DFT results

ScInTe2 in R-3m; r²SCAN+rVV10; formation energy: -1.0 eV per atom
Ni$_{2}$Be$_{12}$C$_{3}$ in I4/mmm, #139; r2SCAN meta-GGA; formation energy: -0.3 eV per atom